| Formula | Symmetry | Case | Method | Remark | Result |
|---|---|---|---|---|---|
| CsKCd2P2 | P-3m1 | (11-20) surface, 6.6 Å film | HLE17 | - | ionisation energy 4.4 eV |
| monoclinic ZrVS4 | Pc, monoclinic | - | DFT-r2SCAN | - | lattice parameter a 6.055 Å; length of lattice vector b 6.096 Å; c-axis lattice parameter 6.309 Å; density 3.916 g/cm³; nearest-neighbor distance averaged over all atoms 2.417 Å; β (conventional cell) 100.0 deg |
| InAl5P4Sb2 | P1 | Si substituting for P (site 2 of 4), 1 in 12 | TM | - | computed maximum bandgap in the neighbourhood of the Fermi energy 0.527 eV; computed electronic gap between occupied and empty levels 0.000 eV |
| orthorhombic Mo2Co3Si4 | Imm2, orthorhombic | - | DFT-PBEsol | - | E_f -0.4 eV atom⁻¹ |
| trigonal ordered In0.5Al0.5P0.5Sb0.5 | P3m1, trigonal | (11-20) facet, 8.5 Å thick | HSE06@PBE | - | computed energy gap 1.8 eV |
| stannite Ag2CdSnSe4 | - | - | HISS | - | computed maximum bandgap in the neighbourhood of the Fermi energy 1.230 eV; computed electronic gap between occupied and empty levels 1.230 eV |
| monoclinic K2CaHfSe4 | P2/m, monoclinic | Sb-for-Ca substitution (Sb_Ca), 1 out of 4 | DFT (LDA) | doubtful: it includes the strain energy of another functional's geometry | substitution energy E_sub 3.9 eV |
| Li2Ba2ZrS5 | C2/m | (010) surface, 8.0 Å film | r2SCAN+rVV10 | - | electron affinity 2.7 eV |
| LiNbOsSn | F-43m | (110) surface, 6.7 Å film | DFT-r2SCAN | - | work function Φ 4.0 eV |
| tetragonal MgY4Te5 | I4/m, tetragonal | (100) facet, 9.6 Å thick | r2SCAN+SOC | doubtful: it includes the strain energy of another functional's geometry | γ_surf 0.5 J m⁻² |
| PbSnSTe | Cm | - | DFT-HSE06 | - | computed energy gap 0.7 eV |
| tetragonal La3YIn4 | P4/mmm, tetragonal | neutral antisite In on the La sublattice (In_La) (8-fold site), vs. pure elements, 32 atoms/cell | OFR2 | doubtful: it includes the strain energy of another functional's geometry | formation energy E_f 1.1 eV |